First-principles data

| Crystal | Space group | Case | Functional | Remark | Result |
|---|---|---|---|---|---|
| CoNiCu3Al5 intermetallic | P4mm, No. 99 | - | PBEsol+SOC | - | net moment 0.05 μB per atom |
| Pt4BiSb3As4 | R3, No. 146 | - | PBEsol | - | density of states within about 0.4 eV of the Fermi level 0.160 states/eV per atom; energy of mixing from PtSbAs and PtBiAs in the P213 structure 5.776 meV/atom |
| L12 PdCu3 | - | Li_Cu defect, 1 in 24 | HSE06 | doubtful: it includes the strain energy of another functional's geometry | substitution energy -0.54 eV |
| BaGa2B2O7 | Cmcm | Al substituting for Ga, 1 in 4 | PBEsol+D3 | - | calculated widest gap near the Fermi level 4.358 eV; calculated gap between filled and empty levels 4.358 eV |
| Ir2AuZn3 | P4/mmm | (110) surface, 8.7 Å film | WC | - | work function 5.10 eV |
| strontium cobalt silicide SrCoSi | P4/nmm, No. 129 | (100) face, 5.8 Å film | mBEEF | - | density of states within about 0.2 eV of the Fermi level 0.720 states/eV per atom |
| tantalum palladium antimonide TaPd9Sb2 | P4/mmm, No. 123 | - | PBEsol | - | density of states within about 0.4 eV of the Fermi level 0.534 states/eV per atom |
| sodium gallium telluride NaGaTe2 | I-42d, No. 122 | - | r2SCAN | - | lattice constant a 7.151 Å; lattice constant c 10.55 Å |
| cadmium tin zinc oxide CdSnZnO3 | P2_1/m, No. 11 | Li_Zn defect, 1 in 4 | OFR2 | doubtful: it includes the strain energy of another functional's geometry | substitution energy -0.30 eV |
| Sr4Pd5Zn3 | P-6m2 | - | r2SCAN+rVV10 | - | density of states within about 0.4 eV of the Fermi level 0.357 states/eV per atom |
| Zr3SiN | Cmcm, No. 63 | - | PBEsol | - | volume 16.2 Å³ per atom |
| iridium indium oxide Ir2InO6 | P-31m, No. 162 | - | HSE06 | doubtful: the cell's symmetry or starting geometry may have kept it from a lower structure | density of states within about 0.2 eV of the Fermi level 0.213 states/eV per atom; spin polarisation near the Fermi level -100 %; largest spin moment on one atom 0.766 μB |